| Formula | System | Functional | Remark | Result |
|---|---|---|---|---|
| single gas-phase pair of neutral Be and O atoms | energies in the center-of-mass system, classical scattering by the repulsive branch of the lowest state identified | scalar-relativistic LDA | not checked against measurements | diffusion cross section at 100 eV 1.05 Å²; diffusion cross section at 300 eV 0.454 Å²; diffusion cross section at 1000 eV 0.159 Å²; diffusion cross section at 3000 eV 0.0493 Å² |
| gas-phase dipolar dissociation e⁻ + Co(CO)(NO)(PH3) → Co(CO)(NO)⁻ + PH3⁺ + e⁻ | - | B2GP-PLYP-D3(BJ)//ωB97X-D3(BJ) | not checked against measurements | E_th (thermochemical, 0 K) 9.62 eV |
| gaseous Ge(NMe2)2 | - | PBE0-D3(BJ) | - | central-atom-to-ligand Ge-N distance 1.842 Å; IAO net atomic charge on the central germanium atom 0.53 e; Bader charge of the central Ge atom 1.06 e |
| InGaZnO4 in the amorphous state | O atom (of a hydroxyl; neighbours Zn at 1.94 Å (which has 4 O), In at 2.15 Å (5 O), In at 2.30 Å (5 O); H at 1.016 Å; 1.02 Å from the defect) at interstitial H (charge +1; as a hydroxyl; nearest metals In at 2.5 Å, Ga at 2.5 Å, Zn at 2.5 Å, In at 2.5 Å and In at 3.0 Å) | r2SCAN with a full core hole | such values missed their lab check; a learned potential made the glass | oxygen K-edge absorption threshold shift ΔE relative to the same atom in the absence of the defect 1.89 eV; O K-edge XANES centroid shift (same atom, with defect minus without) 0.85 eV |
| gas-phase negative ion formation via e⁻ + ZnH2 → ZnH⁻ + H | - | B2GP-PLYP-D3(BJ)//ωB97X-D3(BJ) | not checked against measurements | E_th (thermochemical, 0 K) 2.53 eV |
| bare Ru(0001) versus amorphous Si3N4 with surface densities of 4.3 nm⁻² NH2 and 4.3 nm⁻² NH | initial uptake of tricarbonyl(2,3-dimethylbutadiene)ruthenium after the inhibitor trimethoxy(propyl)silane (100 Pa; a full layer wherever it stays), p_precursor = 10 Pa | transition-state theory on optB88-vdW//r2SCAN+rVV10 (no better than guessing on published processes) | r2SCAN+rVV10 missed its lab check on sticking probabilities; first steps on ideal surfaces, not a film's selectivity; one patch of a glass that a learned potential made; the slab has a lower form; this approach missed its lab check on selectivity; uptake on Ru(0001) may be too high | log10 of the ratio of the uptake rate on Ru(0001) to that on Si3N4 at 150 °C -3.7; log10 of the ratio of the uptake rate on Ru(0001) to that on Si3N4 at 250 °C -3.5; log10 of the ratio of the uptake rate on Ru(0001) to that on Si3N4 at 350 °C -3.3 |
| In-Ga-Zn oxide (amorphous, 1:3:2 metal atomic ratio) | O atom (neighbours Ga at 1.84 Å (which has 4 O), Ga at 1.93 Å (5 O), Zn at 2.04 Å (5 O)), quenched structure 1, no defects, broadening of 1 eV, energy axis shifted so the ZnO peak matches experiment | LAK with a full core hole on r2SCAN geometries | not checked against measurements; a learned potential made the glass | O K-edge absorption cross section at the 1st of 5 peaks 0.85 Mb; X-ray absorption cross-section σ at the 2nd of 5 O K-edge peaks 0.84 Mb; oxygen K-edge X-ray absorption cross section at peak 3 of 5 0.75 Mb; O K-edge XAS peak cross-section (peak 4 of 5) 0.68 Mb; O K-edge XAS peak cross-section (peak 5 of 5) 0.50 Mb |
| clean Si(001)-2×1, with its top layer of Ge | reaction N (adatom) + Ge (top layer) → N (top layer) + Ge (adatom) (an adatom's exchange into the top layer), 2.36 nm² cell | transition-state theory on HSE06-D3(BJ)//r2SCAN+rVV10 | not checked against measurements | log10 of the rate coefficient for crossing the barrier, in s⁻¹, at 400 °C 9.9; log10 of the rate coefficient for crossing the barrier, in s⁻¹, at 600 °C 10.5; log10 of the rate coefficient for crossing the barrier, in s⁻¹, at 800 °C 10.9; log10 of the rate coefficient for crossing the barrier, in s⁻¹, at 1000 °C 11.1 |